| Crystal | Symmetry | Functional | Resistivity times mean free path, along the worst axis [10⁻¹⁶ Ω m²] | Spin polarisation of the current, negative for the minority spin [%] |
|---|---|---|---|---|
| Li4ZnSi2 | R-3m | a sum over the Fermi surface (r2SCAN on LDA's structure, without spin-orbit coupling) | 940.2 | 0.0 |
| Cs₂PdSn₆ | P6̄2m | a sum over the Fermi surface (r2SCAN on LDA's structure, without spin-orbit coupling) | 84.3 | 0.0 |
| Zr4PSI4 | P2/m | a sum over the Fermi surface (r2SCAN on LDA's structure, without spin-orbit coupling) | 242.0 | 0.0 |
| Ru₃Rh₃Ge₈ | C2 | a sum over the Fermi surface (r2SCAN on LDA's structure, without spin-orbit coupling) | 39.7 | 0.0 |